First-principles data

vdW-DF-C09 predicts that AgIrLa2 in #11 has a formation energy of -0.5 eV per atom.
GGA-PBEsol predicts that Bi6La3SbAs2 in #12 has a formation energy of -0.6 eV per atom.
HSE06 predicts that Sc4GaN5 in I4/m has a formation energy of -1.7 eV per atom.
rev-vdW-DF2 gives Ga2PdPt3Y2 in #156 (remark: doubtful: it includes the strain energy of another functional's geometry) a formation energy of -1.0 eV per atom.
r²SCAN predicts that MgLaNi2P2 in P-3m1 has a formation energy of -1.0 eV per atom.
LDA gives Zr3Pd4As4 in I-42m (remark: doubtful: it includes the strain energy of another functional's geometry) a formation energy of -0.7 eV per atom.
PET-MAD-S 1.6 (machine-learned potential) predicts that ordered Mg0.2Cd0.2Zn0.6Se in #160 has a formation energy of -1.0 eV per atom.
MACE-MPA-0 (machine-learned potential) gives GaSbTeO6 in #149 a formation energy of -1.3 eV per atom.
GGA-PBEsol predicts that CdBeGe2Sb4 in #82 has a formation energy of 0.1 eV per atom.
r2SCAN+D3(BJ) gives Ga2ZnSiO6 in #164 a formation energy of -2.0 eV per atom.
r²SCAN predicts that K2SeSO5 in P1 has a formation energy of -1.5 eV per atom.
optB88-vdW gives RuTi2 in #139 (remark: doubtful: it includes the strain energy of another functional's geometry) a formation energy of -0.5 eV per atom.
r²SCAN predicts that Na2AsF5 in #107 has a formation energy of -2.5 eV per atom.
HSE06 gives Nb5V3 in #123 a formation energy of 0.1 eV per atom.
LDA gives ordered Ba0.5Sr0.5CaZnTe3 in #38 a formation energy of -1.3 eV per atom.
GGA-PBEsol gives Ag5H4F in #12 a formation energy of 0.0 eV per atom.
MACE-MPA-0 (machine-learned potential) predicts that AlGa3NAs3 in #8 has a formation energy of -0.3 eV per atom.
r²SCAN gives Ti2ScLuO7 in #5 a formation energy of -3.6 eV per atom.
r2SCAN+rVV10 gives SnTe in #36 a formation energy of -0.3 eV per atom. Experimentally, SnTe (Fm-3m) has a formation enthalpy of -59.4 kJ/mol, or -0.308 eV/atom.
BEEF-vdW gives In2Zn2HgO6 in #160 (remark: doubtful: it includes the strain energy of another functional's geometry) a formation energy of -1.2 eV per atom.
optB86b-vdW gives AlAgCu2 in P4mm a formation energy of -0.1 eV per atom.
GGA-PBEsol gives Cs2MgTiTe4 in I-42m a formation energy of -0.9 eV per atom.
r²SCAN predicts that MnZnSn in P4/nmm (remark: not the ground state) has a formation energy of 0.0 eV per atom.
LDA predicts that NiCoMo2Ti8 in #139 (remark: doubtful: it includes the strain energy of another functional's geometry) has a formation energy of -0.2 eV per atom.
r2SCAN+SOC gives ordered LuTa0.5Nb0.5Se4 in #5 a formation energy of -1.2 eV per atom.
rev-vdW-DF2 predicts that CdAg6Al in P4/mmm has a formation energy of -0.1 eV per atom.
GGA-PBEsol predicts that AsTeF in #186 has a formation energy of -0.8 eV per atom.
GGA-PBEsol predicts that Ba2Zn2SiSn in P-6m2 has a formation energy of -0.5 eV per atom.
r2SCAN+D3(BJ) predicts that GaAl2LuN4 in #25 (remark: doubtful: it includes the strain energy of another functional's geometry) has a formation energy of -1.3 eV per atom.
MS0 predicts that ZnCd2HgS3Se in Pm has a formation energy of -0.5 eV per atom.
AM05 predicts that Mg3La3Zn2Al in P-62m has a formation energy of -0.2 eV per atom.
BEEF-vdW predicts that TlNaSe2 in #166 has a formation energy of -0.5 eV per atom.